First-principles data

Na2CdSi (F-43m), (110) surface, 4.9 Å film | DFT (PBE) (remark: doubtful) | work function Φ: 2.43 eV
monoclinic Hf2N2O(001) surface (C2/c), 9.6-Å-thick slab | LAK | IP: 2.82 eV
tetragonal CdZn2S2Se(100) surface (I-4m2), 9.9-Å-thick slab | PET-MAD-S 1.6 (machine-learned potential) | surface energy per unit area: 0.46 J/m2
orthorhombic TaGeSi(010) surface (Fdd2), 4.4-Å-thick slab | DFT (PBE) (remark: doubtful: it includes the strain energy of another functional's geometry) | surface energy per unit area: 1.71 J/m2
rhombohedral CdMgSSe(11-20) surface (R3m), 6.2-Å-thick slab | DFT-LDA | IP: 5.98 eV
tetragonal Ca3LaIn4 intermetallic (I-4m2) | DFT (PBEsol) | E_form: -0.52 eV per atom
monoclinic Al6P2SbAs3 (Cm) | PET-OMAD-S (machine-learned potential) | E_form: -0.40 eV per atom
trigonal aluminum gallium nitride Al5GaN6 (P31m), Zn at the Al position (site 2 of 2), 6.67% Zn doping | DFT-LDA | unit-cell edge length a: 5.377 Å | unit-cell edge length c: 5.017 Å | mean distance between the dopant and its 4 nearest neighbours: 1.976 Å | volume change per atom: 0.702 %